DFT (r2SCAN) run on copper germanium selenide (Cc), neutral vacant Cu site (Va_Cu) (site 1 of 2), 36 atoms/cell finished: average nearest-neighbor outward relaxation at the defect site = -0.085 Å, displacement d_max of the most displaced host atom = 0.125 Å
DFT (PBE) run on theta-tantalum mononitride, neutral vacant Ta site (Va_Ta), 36 atoms/cell finished: average nearest-neighbor outward relaxation at the defect site = 0.102 Å, displacement d_max of the most displaced host atom = 0.154 Å